Simulation summary

- monoclinic CoPt$_{2}$Ni (space group P2/m), ε$_{biax}$ = +2.4% in the (001) plane, all other strains zero: EAM (force field) lowest Γ-point phonon frequency excluding acoustic modes (imaginary reported as negative) 74.96 1/cm